[ωB97X] half-Heusler HfPtGe, at p = 15 GPa: calculated E_g (direct) = 7.197 eV
[RPA@r2SCAN] Ta2Pd [I4/mmm]: formation energy per atom = -0.2 eV atom⁻¹
[rVV10] Sc2Cl2I3Br [P1]: lowest ω_opt(Γ) (< 0 if imaginary) = 44.21 1/cm
[r²SCAN] InGa3P4 [Pmm2]: lattice parameter a = 3.926 Å, lattice constant b = 7.877 Å, unit-cell parameter c = 5.569 Å, density ρ = 4.318 g/cc, mean nearest-neighbor separation = 2.384 Å, mean Ga–neighbor distance (4 nearest neighbors) = 2.374 Å
[r²SCAN] Ga2AlN2P [P3m1]: formation energy per atom = -0.6 eV atom⁻¹
[PBEsol+DMFT] Fe7CoN2 [I4/mmm]: calculated energy band gap = 0.0 eV
[optB86b-vdW] LiCu2SbS4 [I-4] (remark: doubtful: the gap is so narrow that the bands may be crossed or inverted): calculated energy band gap = 0.1 eV
[r²SCAN] M'-YTaO4: lowest ω_opt(Γ) (< 0 if imaginary) = 119.6 1/cm, average ε_∞ = 4.299, static refractive index n(0) averaged over directions = 2.073
[LDA] Hf2SiGeO8 [C222]: cell volume per atom = 12 Å³/atom
[PET-MAD-S 1.6 (machine-learned potential)] InAsO3 [R3m]: cell volume per atom = 15 Å³/atom
[HSE06] Li4OBr2 [I4/mmm], uniaxial strain ε = +0.75% along [110]: calculated E_g (direct) = 6.171 eV, E_strained − E_unstrained = 0.164 meV per atom, σ (uniaxial, tension positive) = 0.458 GPa
[HSE06] Rb2AuBr [Cmcm]: cell volume per atom = 41 Å³/atom
[HSE06] FeGa2Si [P63/mmc]: calculated energy band gap = 0.0 eV
[SCAN0] Al5P3As2 [R3m]: calculated energy band gap = 2.9 eV
[SCAN] rock-salt MgSe, under biaxial strain of +4.5% in the (110) plane, other dimensions fixed: E_strained − E_unstrained = 37.89 meV per atom, average in-plane stress (σ_xx + σ_yy)/2 (tensile > 0) = 6.133 GPa
[PBEsol] RbAlO2 [I-42d]: electron effective mass m* = 0.37 m₀
[RPA@r2SCAN] La2InGaO6 [R-3]: formation energy per atom = -2.8 eV atom⁻¹
[HSEsol] BaAg2 [P6/mmm]: D(E) averaged from about 0.2 eV below to about 0.2 eV above E_F = 0.384 states/eV per atom, mean magnitude of the group velocity on the Fermi surface = 6.040 10⁵ m/s, G_H = 16.32 GPa, Young's modulus (Voigt–Reuss–Hill average) = 42.53 GPa, elastic modulus C11 = 69.62 GPa, elastic modulus C12 = 39.26 GPa
[PBEsol] Sr2Lu2AgAuS6 [Amm2]: hole effective mass (harmonic mean over directions) = 0.513 m₀, G_H = 24.20 GPa, Young's modulus (Voigt–Reuss–Hill average) = 64.16 GPa, max. Γ phonon freq. (computed cell) = 311.4 1/cm, mixing energy relative to SrLuAuS3 and SrLuAgS3 in the Cmcm structure = -0.553 meV per atom, Poisson's ratio from the Hill-averaged bulk and shear moduli = 0.325
[r²SCAN] In4AsPBi2 [I-4], under biaxial strain of +1.5% in the (001) plane, other dimensions fixed: E_strained − E_unstrained = 4.578 meV per atom, average in-plane stress (σ_xx + σ_yy)/2 (tensile > 0) = 1.463 GPa
[PET-OMat-S (machine-learned potential)] Bi2Te5 [Fdd2]: formation energy per atom = 0.0 eV atom⁻¹
[HSE06] MgPtZnIn [F-43m] (remark: without LO-TO splitting): maximum zone-center phonon frequency (no LO-TO splitting) = 237 1/cm
[OFR2] Na6S2Se [I4/mmm]: electron effective mass m* = 0.28 m₀
[HSE06] BaCaAg2Sn2 [C2]: calculated energy band gap = 0.0 eV
[r²SCAN] Si2GeS6 [Fdd2]: low-frequency dielectric constant = 6
[r²SCAN] Zn6S5Te [Cm], +2% uniaxial strain along [010], other dimensions held: calculated energy band gap = 1.4 eV
[PBEsol] PdSi2 [Fm-3m]: D(E) averaged from about 0.4 eV below to about 0.4 eV above E_F = 0.300 states/eV per atom
[PBEsol+D3] α-HgS, biaxially strained by +1.6% in the (11-20) plane: E_strained − E_unstrained = 3.686 meV per atom, average in-plane stress (σ_xx + σ_yy)/2 (tensile > 0) = 1.796 GPa
[r²SCAN] Fe6Al3VSi2 [Cmmm], uniaxial strain ε = +0.8% along [001]: longest Al bond length in the first coordination shell = 2.842 Å, average transverse strain = -0.192 %
[r²SCAN] Cu3ScIn2O6 [C2/m]: mean In–neighbor distance (6 nearest neighbors) = 2.186 Å, mean Sc–neighbor distance (6 nearest neighbors) = 2.136 Å
[MEAM (force field)] Pt3Cu2 [R-3m]: elastic modulus C44 = 44.35 GPa, Poisson's ratio from the Hill-averaged bulk and shear moduli = 0.379, polycrystalline longitudinal sound velocity = 4.111 km s⁻¹, S-wave velocity of the polycrystalline material = 1.815 km s⁻¹, θ_D from the mean sound velocity = 252.6 K
[PBEsol] BaSrIn2Al2 [P4mm]: D(E) averaged from about 0.4 eV below to about 0.4 eV above E_F = 0.356 states/eV per atom, max. Γ phonon freq. (computed cell) = 242.2 1/cm